Relaxed structures from a DFT study of these cases:
- an O vacancy with 2 N in place of 2 O beside it near the interface of amorphous HfO2 on amorphous SiO2
- an O vacancy near the interface of amorphous HfO2 on amorphous SiO2

They can include metastable forms and reference structures, such as a clean host or a free molecule. Learned potentials proposed many of the starting structures, and made any amorphous part.

A periodic cell (Hf40N2O147Si35, charge -1, net moment 1 μB), relaxed in HSE06:
224
Lattice="11 0 0 0 11 0 0 0 24.3671" pbc="T T T"
O 6.992 3.696 0.047
Hf 8.002 7.364 0.147
Si 7.938 2.38 0.172
Hf 3.312 10.812 0.214
O 1.158 3.285 0.547
O 0.795 8.805 0.615
O 6.981 1.287 0.944
Hf 4.295 7.635 0.876
O 9.257 2.813 1.048
Hf 10.537 4.634 1.151
O 6.207 8.034 1.175
O 1.649 0.322 1.262
O 8.978 8.726 1.397
Hf 10.815 10.501 1.421
O 8.671 5.853 1.505
Hf 7.226 10.117 1.476
O 3.478 9.347 1.848
O 3.983 0.952 1.854
O 8.96 0.159 1.988
Hf 2.231 2.16 2.051
O 0.606 5.9 2.263
O 4.123 3.435 2.531
O 3.413 6.758 2.453
Hf 5.619 2.005 2.729
O 0.095 1.37 2.866
O 5.816 10.851 2.946
O 7.342 3.062 2.985
O 0.153 9.194 3.001
Hf 9.185 1.906 3.106
O 9.781 4.141 3.203
Hf 1.592 7.684 3.197
Hf 7.873 5.018 3.273
O 7.478 9.152 3.287
O 1.438 3.47 3.366
Hf 9.293 8.34 3.399
Hf 3.708 10.505 3.49
Hf 3.997 5.159 3.688
O 5.961 5.561 3.661
O 2.502 1.052 3.884
Hf 0.359 5.029 4.289
O 8.351 6.727 4.348
O 8.142 0.621 4.374
O 10.911 7.167 4.379
O 2.721 8.817 4.418
O 5.295 1.756 4.649
O 2.163 6.024 4.552
Hf 6.659 10.109 4.862
Hf 1.085 2.009 4.972
O 9.96 2.344 5.141
O 4.67 10.196 5.197
O 3.842 3.94 5.315
O 9.215 9.144 5.305
O 7.626 4.485 5.455
O 6.135 8.193 5.487
O 4.44 6.338 5.567
O 0.238 0.215 5.684
O 1.241 3.908 5.762
Hf 6.505 6.253 5.793
O 10.136 5.341 5.939
Hf 9.152 0.389 6.11
Hf 4.087 8.423 6.145
Hf 9.798 7.346 6.172
Hf 4.419 2.274 6.377
O 2.386 1.673 6.598
Hf 9.105 3.653 6.576
Hf 2.7 5.203 6.567
O 7.273 10.696 6.707
O 8.081 6.842 7.099
O 8.331 1.896 7.157
O 0.356 8.17 7.171
Hf 0.812 10.196 7.245
O 2.731 9.739 7.323
O 3.119 7.049 7.439
O 4.845 0.61 7.518
O 5.845 2.935 7.662
O 9.8 10.404 7.819
O 10.98 3.091 7.928
O 3.358 3.766 7.939
O 1.102 5.623 7.851
O 5.036 8.796 7.877
O 5.811 5.829 8.042
Hf 6.723 1.003 8.257
O 8.832 4.372 8.431
Hf 1.804 2.279 8.5
Hf 1.622 7.492 8.727
O 0.876 0.492 8.778
Hf 7.747 6.083 8.989
Hf 4.045 10.405 8.985
Hf 10.818 4.678 9.196
Hf 5.019 4.076 9.328
Hf 4.859 7.445 9.355
O 3.32 1.365 9.514
O 6.069 10.499 9.543
O 9.674 6.487 9.593
O 3.134 8.556 9.619
O 8.411 1.158 9.671
O 6.884 7.664 9.776
O 0.439 8.931 9.771
Hf 10.076 10.79 9.826
O 3.826 5.847 9.982
O 5.907 2.274 10.129
O 1.316 3.494 10.184
O 6.851 4.649 10.173
O 1.048 6.197 10.247
Hf 7.93 2.917 10.622
O 9.107 9.226 10.703
O 9.823 3.713 10.88
O 3.867 3.731 11.108
Hf 10.559 7.601 11.063
Hf 7.111 9.335 11.063
O 5.035 8.418 11.25
O 3.997 10.704 11.241
O 10.739 0.909 11.292
Hf 4.169 1.774 11.447
Hf 2.531 5.389 11.645
Hf 0.321 2.676 11.797
O 7.28 10.985 12.119
Si 4.22 9.436 12.219
O 2.308 1.745 12.418
O 1.246 7.025 12.392
O 7.791 2.506 12.481
N 7.28 8.153 12.774
O 1.141 4.325 12.889
Si 8.357 6.895 12.943
O 2.822 9.073 12.915
O 5.392 1.621 12.979
Si 6.957 1.23 13.072
O 3.657 6.048 13.118
N 9.92 7.453 13.086
O 5.239 9.707 13.467
Si 0.406 7.109 13.797
Si 1.768 1.435 13.933
O 0.404 2.339 13.931
O 7.845 5.822 14.058
Si 6.332 8.638 14.06
O 1.382 10.897 14.131
Si 2.074 9.45 14.298
O 9.663 4.024 14.399
Si 0.312 4.179 14.463
Si 4.469 6.122 14.497
O 7.48 0.94 14.577
O 5.51 7.356 14.611
O 5.14 4.65 14.685
O 0.494 5.813 14.717
O 0.957 8.372 14.654
O 2.861 1.921 14.989
Si 8.469 4.812 15.152
O 7.257 9.378 15.197
O 3.149 9.514 15.484
Si 7.811 10.832 15.684
O 7.296 3.882 15.82
O 3.594 6.329 15.87
O 0.739 3.771 15.996
Si 5.683 3.902 16.014
O 5.06 2.417 16.238
O 9.376 10.934 16.156
O 9.078 5.684 16.377
Si 3.536 1.936 16.46
O 0.5 1.312 16.962
Si 3.462 9.927 16.992
O 7.057 0.178 17.069
O 3.343 0.513 17.169
Si 1.044 2.839 17.254
O 5.08 4.707 17.306
Si 4.285 6.127 17.322
O 4.991 9.644 17.316
Si 10.119 0.597 17.44
O 2.654 2.895 17.422
O 5.469 7.167 17.645
Si 9.078 5.748 17.975
O 2.55 9.061 17.997
Si 6.25 10.242 18.076
O 9.269 1.76 18.208
O 3.16 6.449 18.447
O 10.379 6.54 18.501
O 8.941 4.285 18.614
O 7.814 6.5 18.559
O 7.071 8.957 18.614
O 10.386 10.491 18.597
O 0.349 3.285 18.656
Si 6.569 7.432 18.776
Si 9.799 3.026 19.073
Si 2.697 7.877 19.09
O 5.915 0.146 19.367
O 1.296 7.681 19.809
Si 10.765 7.238 19.899
Si 9.87 10.169 20.1
O 3.757 8.391 20.217
O 9.9 8.566 20.249
O 6.003 7.101 20.258
O 8.377 10.719 20.361
Si 6.943 0.422 20.573
O 7.122 2.008 20.736
O 9.589 2.818 20.675
O 10.544 6.174 21.108
Si 4.748 7.535 21.17
O 10.826 10.903 21.192
Si 8.248 2.789 21.588
O 3.885 6.276 21.697
O 7.697 4.262 21.936
O 6.253 10.858 21.908
O 5.357 8.434 22.388
Si 0.375 0.357 22.637
O 0.95 1.89 22.574
O 5.135 4.227 22.676
Si 10.631 6.603 22.671
O 0.98 7.556 22.684
O 2.53 4.14 22.764
Si 3.819 5.152 22.874
O 1.681 10.319 22.949
O 8.433 2.017 23.02
Si 6.113 9.725 23.014
Si 6.637 4.62 23.119
O 9.363 7.45 23.119
Si 1.919 2.825 23.495
O 6.769 6.144 23.532
Si 1.545 8.741 23.582
O 10.724 5.359 23.707
O 7.49 9.374 23.78
O 10.422 0.082 23.878
O 3.144 8.676 23.854
O 3.07 1.842 24.075
O 3.877 5.946 24.268
O 5.265 10.337 24.265

A periodic cell (Hf40N2O147Si35, charge -2), relaxed in HSE06:
224
Lattice="11 0 0 0 11 0 0 0 24.3671" pbc="T T T"
O 6.998 3.694 0.041
Si 7.95 2.382 0.163
Hf 7.989 7.364 0.173
Hf 3.301 10.814 0.227
O 1.139 3.294 0.563
O 0.769 8.807 0.615
O 6.992 1.283 0.92
Hf 4.275 7.636 0.895
O 9.257 2.816 1.054
Hf 10.508 4.652 1.175
O 6.189 8.043 1.179
O 1.632 0.322 1.27
O 8.971 8.718 1.422
Hf 10.803 10.493 1.443
O 8.651 5.856 1.53
Hf 7.233 10.121 1.496
O 3.498 9.365 1.847
O 3.975 0.956 1.861
O 8.954 0.163 2.004
Hf 2.214 2.161 2.071
O 0.581 5.907 2.29
O 4.103 3.434 2.532
O 3.39 6.768 2.469
Hf 5.612 2.011 2.736
O 0.085 1.366 2.88
O 5.831 10.86 2.948
O 7.339 3.055 3.003
O 0.143 9.178 3.02
Hf 9.181 1.913 3.134
O 9.768 4.144 3.222
Hf 1.574 7.667 3.246
Hf 7.844 5.028 3.329
O 7.476 9.135 3.303
O 1.42 3.471 3.382
Hf 9.289 8.32 3.448
Hf 3.716 10.514 3.501
O 5.938 5.554 3.632
Hf 3.992 5.156 3.698
O 2.49 1.049 3.891
Hf 0.339 5.024 4.331
O 8.154 0.608 4.391
O 8.366 6.712 4.395
O 10.904 7.158 4.436
O 2.722 8.831 4.418
O 5.272 1.76 4.643
O 2.154 6.024 4.57
Hf 6.673 10.079 4.893
Hf 1.081 2.014 4.995
O 9.952 2.363 5.164
O 4.69 10.189 5.193
O 3.849 3.942 5.315
O 9.201 9.125 5.344
O 7.595 4.49 5.491
O 6.137 8.169 5.521
O 4.431 6.335 5.598
O 0.237 0.215 5.693
O 1.252 3.914 5.775
Hf 6.497 6.237 5.942
O 10.126 5.329 6.003
Hf 9.157 0.382 6.133
Hf 4.075 8.429 6.155
Hf 9.78 7.329 6.263
Hf 4.426 2.287 6.395
O 2.394 1.683 6.596
Hf 9.073 3.65 6.633
Hf 2.723 5.211 6.585
O 7.278 10.686 6.727
O 8.324 1.883 7.166
O 8.06 6.837 7.18
O 0.4 8.161 7.156
Hf 0.832 10.18 7.243
O 2.758 9.789 7.276
O 4.848 0.624 7.518
O 3.112 7.068 7.47
O 5.863 2.948 7.666
O 9.815 10.399 7.827
O 10.968 3.072 7.911
O 3.381 3.753 7.936
O 1.157 5.582 7.87
O 5.026 8.822 7.87
O 5.816 5.826 8.069
Hf 6.72 1.012 8.282
Hf 1.816 2.269 8.508
O 8.791 4.328 8.509
O 0.907 0.477 8.776
Hf 1.576 7.464 8.773
Hf 4.04 10.412 8.986
Hf 10.828 4.659 9.171
Hf 7.842 6.141 9.183
O 9.838 6.571 9.245
Hf 5.036 4.096 9.341
Hf 4.823 7.445 9.322
O 3.333 1.371 9.523
O 6.049 10.524 9.549
O 3.094 8.578 9.59
O 8.422 1.168 9.673
O 6.83 7.737 9.69
O 0.418 8.925 9.768
Hf 10.107 10.76 9.833
O 3.79 5.854 9.983
O 5.926 2.285 10.125
O 1.325 3.461 10.172
O 6.838 4.667 10.223
O 1.012 6.14 10.284
Hf 7.963 2.939 10.602
O 9.094 9.224 10.673
O 9.855 3.74 10.892
O 3.886 3.738 11.118
Hf 10.466 7.53 11.057
Hf 7.105 9.319 11.053
O 4.998 8.412 11.215
O 10.755 0.916 11.287
O 4.008 10.713 11.263
Hf 4.198 1.784 11.451
Hf 2.527 5.419 11.667
Hf 0.339 2.677 11.801
O 7.288 10.961 12.122
Si 4.225 9.425 12.219
O 2.332 1.753 12.426
O 1.249 7.026 12.396
O 7.84 2.483 12.458
Si 8.38 6.817 12.657
N 7.267 8.094 12.704
O 1.168 4.328 12.904
O 2.822 9.08 12.914
O 5.43 1.629 12.981
Si 6.993 1.222 13.058
O 3.683 6.107 13.108
N 9.896 7.452 13.079
O 5.259 9.644 13.465
O 7.868 5.708 13.796
Si 0.376 7.133 13.781
Si 1.786 1.441 13.935
O 0.424 2.342 13.938
Si 6.39 8.584 14.023
O 1.392 10.906 14.135
Si 2.07 9.452 14.291
O 9.693 4.018 14.436
Si 0.333 4.204 14.469
Si 4.492 6.131 14.485
O 7.52 0.929 14.567
O 5.594 7.307 14.639
O 5.087 4.625 14.659
O 0.489 5.837 14.715
O 0.946 8.386 14.651
O 2.882 1.913 14.999
Si 8.446 4.858 15.031
O 7.318 9.35 15.149
O 3.15 9.513 15.479
Si 7.856 10.8 15.65
O 7.288 3.92 15.738
O 3.611 6.354 15.856
O 0.795 3.795 15.995
Si 5.686 3.902 15.975
O 9.419 10.914 16.139
O 5.086 2.411 16.241
O 8.958 5.808 16.27
Si 3.562 1.926 16.465
O 0.523 1.323 16.945
O 7.103 0.13 17.043
Si 3.482 9.916 16.981
O 3.371 0.502 17.176
Si 1.072 2.846 17.245
O 5.096 4.713 17.274
Si 4.289 6.124 17.306
O 5.015 9.632 17.291
Si 10.149 0.593 17.419
O 2.682 2.883 17.434
O 5.455 7.168 17.67
Si 9.04 5.775 17.873
O 2.575 9.049 17.993
Si 6.277 10.219 18.054
O 9.284 1.743 18.188
O 8.967 4.272 18.428
O 3.154 6.424 18.431
O 10.334 6.554 18.454
O 0.362 3.284 18.644
O 7.789 6.452 18.579
O 7.079 8.933 18.625
O 10.432 10.5 18.59
Si 6.564 7.412 18.794
Si 9.795 3.045 19.009
Si 2.692 7.853 19.075
O 5.939 0.144 19.333
O 1.277 7.649 19.766
Si 10.738 7.229 19.864
Si 9.889 10.179 20.084
O 3.735 8.363 20.22
O 9.901 8.573 20.224
O 5.995 7.093 20.277
O 8.398 10.738 20.32
Si 6.956 0.417 20.548
O 9.546 2.895 20.613
O 7.112 2.004 20.732
O 10.515 6.185 21.093
Si 4.734 7.526 21.182
O 10.822 10.906 21.2
Si 8.233 2.816 21.565
O 3.874 6.267 21.712
O 7.654 4.277 21.919
O 6.28 10.826 21.875
O 5.34 8.434 22.392
O 0.925 1.894 22.591
Si 0.359 0.357 22.654
O 5.114 4.222 22.702
Si 10.6 6.611 22.664
O 0.947 7.57 22.676
O 2.508 4.14 22.775
Si 3.799 5.148 22.895
O 8.456 2.054 22.998
Si 6.108 9.725 23.01
O 1.667 10.322 22.956
Si 6.62 4.624 23.128
O 9.326 7.45 23.113
Si 1.895 2.829 23.516
O 6.751 6.146 23.55
Si 1.524 8.742 23.588
O 10.699 5.376 23.715
O 7.475 9.376 23.795
O 10.404 0.077 23.891
O 3.121 8.667 23.866
O 3.049 1.846 24.085
O 5.242 10.367 24.225
O 3.853 5.945 24.285

A periodic cell (Hf40N2O147Si35, charge +3, net moment 1 μB), relaxed in HSE06:
224
Lattice="11 0 0 0 11 0 0 0 24.3671" pbc="T T T"
Si 7.899 2.409 0.199
O 6.995 3.831 0.229
Hf 3.221 10.74 0.291
O 0.698 8.689 0.371
O 1.147 3.276 0.534
O 6.929 1.31 0.922
O 8.819 5.84 0.942
Hf 4.289 7.575 0.92
Hf 10.637 4.724 0.968
O 9.209 2.881 1.051
O 6.19 8.127 1.155
Hf 10.722 10.291 1.166
O 8.964 8.746 1.275
O 1.488 0.272 1.366
Hf 7.194 10.104 1.446
O 9.035 0.203 1.935
O 3.883 0.857 1.936
O 3.405 9.279 1.911
Hf 2.19 2.171 2.07
O 0.54 5.974 2.225
Hf 7.736 4.877 2.352
O 4.063 3.305 2.466
O 3.308 6.682 2.471
Hf 5.588 1.949 2.651
O 0.138 9.098 2.853
O 5.847 10.841 2.922
O 0.202 1.805 3.028
O 7.343 2.978 2.992
O 9.654 4.251 3.013
Hf 9.199 1.938 3.084
O 5.842 5.31 3.167
Hf 1.615 7.688 3.228
O 7.535 9.16 3.25
Hf 9.305 8.242 3.308
O 1.722 3.752 3.388
Hf 3.682 10.484 3.543
Hf 3.677 4.995 3.64
O 8.143 6.489 3.584
O 2.591 1.145 4.122
Hf 0.144 5.098 4.174
O 8.23 0.598 4.398
O 10.856 7.174 4.366
O 2.671 8.848 4.472
O 5.294 1.746 4.592
O 2.005 6.043 4.649
Hf 0.979 2.128 4.949
Hf 6.487 6.314 4.858
Hf 6.779 10.09 4.858
O 4.489 6.416 5.131
O 4.779 10.081 5.133
O 9.736 2.533 5.185
O 9.196 8.954 5.234
O 0.107 0.349 5.464
O 3.6 3.963 5.481
O 6.272 8.18 5.542
O 0.883 3.978 5.778
O 9.831 5.463 5.776
O 7.108 4.816 5.957
Hf 4.163 2.111 6.138
Hf 4.191 8.294 6.108
Hf 9.128 0.671 6.193
Hf 10.05 7.477 6.282
Hf 8.735 3.912 6.487
Hf 2.313 5.15 6.623
O 2.139 1.646 6.747
O 7.328 10.81 6.736
Hf 1.078 10.377 6.909
O 2.941 9.743 6.983
O 0.583 8.408 7.205
O 8.223 2.102 7.314
O 8.367 7.293 7.262
O 4.801 0.59 7.37
O 3.015 6.934 7.376
O 5.416 2.933 7.529
O 10.162 10.686 7.735
O 0.692 5.828 7.885
O 4.981 8.677 7.992
Hf 6.609 1.114 8.217
O 10.976 3.069 8.219
O 2.912 3.858 8.214
O 8.716 4.612 8.363
O 1.616 0.091 8.726
Hf 3.769 10.487 8.714
Hf 1.597 2.18 8.848
Hf 7.715 6.372 8.769
O 5.693 5.734 8.909
Hf 1.62 7.462 8.893
Hf 4.749 3.979 9.117
Hf 10.586 4.725 9.318
O 8.187 0.186 9.519
Hf 4.775 7.594 9.635
O 3.063 8.758 9.637
O 5.687 10.849 9.637
O 6.902 7.958 9.716
Hf 10.223 10.596 9.709
O 3.511 1.518 9.798
O 6.375 2.809 9.819
O 0.294 8.783 9.836
O 9.357 6.46 9.901
O 3.263 6.214 10.102
O 0.776 6.189 10.44
O 0.088 1.218 10.462
O 1.171 3.634 10.499
Hf 7.16 9.744 10.553
O 9.516 3.786 10.875
O 9.182 9.381 11.002
O 3.905 3.864 11.119
Hf 10.29 7.637 11.231
Hf 7.577 3.392 11.256
O 5.203 8.82 11.305
Hf 2.264 5.106 11.426
Hf 4.077 1.829 11.667
O 6.975 5.18 11.695
Hf 10.827 2.556 11.938
O 8.682 1.962 12.333
O 4.337 0.024 12.359
O 2.258 1.835 12.484
O 6.222 2.162 12.473
N 8.561 7.173 12.468
O 7.305 10.679 12.526
N 7.453 7.983 12.599
Si 4.571 9.469 12.648
Si 6.879 6.352 12.847
O 0.515 7.286 12.752
O 5.194 6.494 12.934
Si 7.434 1.245 13.083
O 0.57 4.157 13.098
O 3.239 8.754 13.171
O 2.663 5.996 13.456
Si 7.195 9.348 13.584
O 0.04 1.601 13.671
Si 1.569 1.142 13.831
O 1.506 10.53 13.82
O 5.633 9.326 13.89
Si 4.232 5.958 14.108
Si 1.252 6.83 14.077
O 9.274 4.302 14.394
O 4.631 4.419 14.436
O 7.201 5.932 14.368
Si 2.402 9.353 14.436
Si 10.898 4.372 14.598
O 7.581 1.111 14.656
O 8.186 9.593 14.797
O 2.481 1.639 15.049
O 0.424 5.844 15.008
O 1.585 8.092 14.995
Si 8.049 4.917 15.278
O 4.187 6.791 15.482
O 3.334 9.908 15.597
O 6.96 3.788 15.687
Si 8.126 10.971 15.689
Si 5.347 3.847 15.811
O 0.215 3.494 15.908
O 4.799 2.359 16.024
O 9.574 0.289 16.242
Si 3.29 1.95 16.417
O 8.643 5.724 16.518
O 7.071 10.827 16.852
O 4.846 4.796 17.013
Si 4.54 6.384 17.036
O 2.502 3.161 17.147
Si 3.462 10.146 17.186
O 0.658 1.33 17.289
Si 0.911 2.94 17.263
O 3.36 0.72 17.434
O 5.909 7.079 17.482
O 4.905 9.639 17.641
Si 10.251 0.649 17.661
O 3.362 6.826 18.026
O 2.395 9.297 18.028
Si 8.96 5.712 18.094
Si 6.321 10.197 18.116
O 10.366 6.442 18.353
O 9.39 1.725 18.509
O 8.825 4.208 18.623
O 10.35 10.348 18.58
O 0.311 3.507 18.654
O 7.11 8.954 18.764
Si 6.651 7.413 18.875
Si 2.698 7.995 18.945
O 7.943 6.521 19.003
O 6.201 0.328 19.235
Si 9.829 3.118 19.211
O 1.346 7.469 19.552
Si 10.809 7.135 19.744
Si 9.929 10.07 20.121
O 5.806 7.051 20.187
O 3.634 8.419 20.204
O 10.002 8.467 20.218
O 8.479 10.669 20.509
Si 7.084 0.489 20.567
O 7.288 2.076 20.726
O 9.694 3.02 20.828
O 10.623 6.064 20.951
O 10.995 10.838 21.083
Si 4.631 7.568 21.15
Si 8.305 2.893 21.654
O 3.839 6.3 21.762
O 6.214 10.959 21.814
O 7.728 4.338 22.076
O 5.313 8.522 22.285
O 1.068 7.597 22.408
Si 0.467 0.332 22.533
O 1.024 1.865 22.532
Si 10.758 6.59 22.473
O 5.16 4.229 22.728
O 2.581 4.084 22.779
Si 3.822 5.14 22.902
O 9.451 7.417 22.908
Si 6.018 9.835 22.923
O 1.771 10.314 22.937
O 8.38 2.075 23.068
Si 6.619 4.698 23.195
Si 1.598 8.687 23.431
Si 1.944 2.791 23.502
O 10.979 5.411 23.551
O 6.672 6.238 23.566
O 10.423 0.05 23.7
O 7.419 9.473 23.683
O 3.15 8.601 23.895
O 3.014 1.798 24.214
Hf 8.053 7.514 24.218
O 5.164 10.421 24.182
O 3.88 5.894 24.322

A periodic cell (Hf40N2O147Si35, charge -3, net moment 1 μB), relaxed in HSE06:
224
Lattice="11 0 0 0 11 0 0 0 24.3671" pbc="T T T"
O 6.991 3.689 0.002
Si 7.957 2.392 0.155
Hf 8.006 7.328 0.184
Hf 3.315 10.829 0.225
O 1.192 3.262 0.554
O 0.774 8.824 0.604
O 7 1.292 0.908
Hf 4.273 7.636 0.898
O 9.278 2.801 1.036
Hf 10.512 4.651 1.145
O 6.187 8.025 1.153
O 1.639 0.339 1.265
O 8.694 5.682 1.291
O 8.965 8.732 1.392
Hf 7.243 10.12 1.479
Hf 10.801 10.501 1.462
O 3.525 9.378 1.843
O 3.981 0.984 1.857
O 8.948 0.174 2.008
Hf 2.216 2.17 2.094
O 0.579 5.915 2.292
O 4.109 3.452 2.545
O 3.386 6.772 2.473
Hf 5.64 2.048 2.74
O 0.075 1.371 2.89
O 5.843 10.884 2.944
O 7.349 3.119 2.971
O 0.128 9.154 3.006
Hf 9.158 1.948 3.129
O 9.764 4.174 3.226
Hf 7.904 5.173 3.313
Hf 1.549 7.657 3.257
O 7.446 9.113 3.283
O 1.407 3.471 3.392
Hf 9.253 8.282 3.424
Hf 3.728 10.529 3.492
O 5.962 5.588 3.579
Hf 4.026 5.184 3.704
O 2.488 1.05 3.9
Hf 0.326 5.036 4.343
O 8.139 0.633 4.388
O 2.728 8.836 4.408
O 10.883 7.153 4.46
O 5.285 1.781 4.646
O 2.154 6.028 4.584
O 8.268 6.751 4.631
Hf 6.682 10.082 4.878
Hf 1.067 2.023 4.994
O 9.941 2.377 5.166
O 4.694 10.203 5.188
O 3.85 3.946 5.317
O 9.141 9.145 5.39
O 7.557 4.474 5.516
O 6.12 8.197 5.539
O 4.459 6.331 5.597
O 0.23 0.217 5.685
O 1.248 3.917 5.784
Hf 6.547 6.265 5.949
O 10.107 5.321 6.022
Hf 9.15 0.373 6.123
Hf 4.08 8.433 6.141
Hf 9.714 7.35 6.258
Hf 4.429 2.293 6.39
O 2.394 1.685 6.596
Hf 9.03 3.659 6.625
Hf 2.724 5.21 6.577
O 7.262 10.697 6.727
O 8.331 1.872 7.18
O 0.377 8.166 7.168
Hf 0.831 10.176 7.226
O 8.046 6.83 7.273
O 2.758 9.791 7.271
O 4.84 0.627 7.525
O 3.103 7.071 7.453
O 5.866 2.943 7.678
O 9.821 10.411 7.834
O 10.981 3.052 7.937
O 3.383 3.75 7.942
O 1.161 5.575 7.88
O 5.019 8.816 7.879
O 5.798 5.809 8.139
Hf 6.72 1.003 8.276
Hf 1.82 2.262 8.503
O 8.787 4.312 8.529
O 0.928 0.455 8.776
Hf 1.569 7.459 8.76
Hf 4.031 10.407 8.981
Hf 10.832 4.648 9.171
Hf 7.841 6.121 9.245
Hf 5.039 4.099 9.34
O 9.836 6.547 9.296
Hf 4.822 7.439 9.325
O 3.334 1.369 9.537
O 3.083 8.574 9.587
O 6.043 10.516 9.554
O 8.416 1.145 9.685
O 6.823 7.728 9.717
O 0.412 8.913 9.796
Hf 10.118 10.745 9.831
O 3.774 5.855 9.994
O 5.924 2.275 10.138
O 1.336 3.465 10.186
O 6.839 4.642 10.267
O 1.019 6.139 10.29
Hf 7.968 2.92 10.605
O 9.087 9.223 10.679
O 9.857 3.732 10.904
Hf 7.101 9.324 11.047
O 3.885 3.74 11.135
Hf 10.476 7.521 11.067
O 4.988 8.407 11.225
O 10.761 0.911 11.285
O 4.008 10.714 11.275
Hf 4.208 1.784 11.446
Hf 2.527 5.407 11.655
Hf 0.344 2.671 11.798
O 7.274 10.952 12.145
Si 4.219 9.423 12.224
O 2.334 1.749 12.431
O 1.24 7.019 12.408
O 7.846 2.471 12.468
Si 8.372 6.818 12.655
N 7.261 8.095 12.706
O 1.159 4.323 12.916
O 2.811 9.077 12.913
O 5.427 1.633 12.997
Si 6.988 1.222 13.069
O 3.68 6.105 13.105
N 9.887 7.448 13.094
O 5.243 9.637 13.481
O 7.861 5.706 13.797
Si 0.368 7.127 13.79
Si 1.783 1.438 13.934
O 0.419 2.333 13.943
Si 6.384 8.582 14.023
O 1.39 10.903 14.145
Si 2.065 9.447 14.291
O 9.689 4.014 14.448
Si 0.33 4.2 14.468
Si 4.489 6.129 14.478
O 7.513 0.93 14.582
O 5.593 7.301 14.645
O 5.083 4.622 14.659
O 0.483 5.833 14.728
O 0.944 8.381 14.66
O 2.879 1.912 15.001
Si 8.443 4.861 15.031
O 7.313 9.347 15.154
O 3.153 9.509 15.473
O 7.286 3.924 15.745
Si 7.857 10.794 15.655
O 3.605 6.35 15.851
O 0.797 3.789 15.995
Si 5.683 3.902 15.975
O 9.424 10.908 16.137
O 5.087 2.41 16.243
O 8.952 5.816 16.268
Si 3.563 1.924 16.462
O 0.528 1.316 16.946
Si 3.489 9.914 16.972
O 7.119 0.118 17.058
O 3.375 0.5 17.173
Si 1.075 2.841 17.243
O 5.089 4.712 17.273
Si 4.28 6.123 17.301
O 5.022 9.636 17.281
Si 10.151 0.589 17.419
O 2.685 2.878 17.435
O 5.444 7.169 17.668
Si 9.037 5.779 17.87
O 2.579 9.047 17.979
Si 6.278 10.214 18.062
O 9.287 1.748 18.175
O 8.976 4.274 18.419
O 3.143 6.421 18.423
O 10.323 6.569 18.451
O 0.367 3.28 18.641
O 7.776 6.443 18.573
O 7.067 8.924 18.638
O 10.431 10.502 18.594
Si 6.551 7.402 18.797
Si 9.799 3.046 19.003
Si 2.69 7.854 19.066
O 5.933 0.144 19.334
O 1.271 7.667 19.747
Si 10.736 7.236 19.863
Si 9.885 10.182 20.09
O 3.738 8.363 20.202
O 9.893 8.577 20.225
O 5.981 7.071 20.273
O 8.39 10.741 20.308
Si 6.953 0.424 20.55
O 9.551 2.892 20.603
O 7.118 2.011 20.718
O 10.536 6.185 21.082
Si 4.727 7.528 21.181
O 10.812 10.91 21.205
Si 8.238 2.821 21.559
O 3.854 6.279 21.709
O 7.666 4.286 21.895
O 6.28 10.84 21.877
O 5.336 8.455 22.365
O 0.922 1.897 22.578
Si 0.361 0.361 22.66
O 5.123 4.238 22.665
Si 10.643 6.595 22.663
O 0.961 7.596 22.651
O 2.526 4.127 22.756
Si 3.802 5.149 22.887
O 1.673 10.33 22.944
O 8.465 2.058 22.985
Si 6.117 9.727 23.008
Si 6.627 4.64 23.104
O 9.353 7.399 23.127
Si 1.925 2.808 23.497
O 6.739 6.168 23.502
Si 1.532 8.757 23.582
O 10.82 5.35 23.677
O 7.486 9.369 23.772
O 10.409 0.081 23.898
O 3.13 8.675 23.862
O 3.093 1.807 23.994
O 5.258 10.367 24.227
O 3.855 5.942 24.278
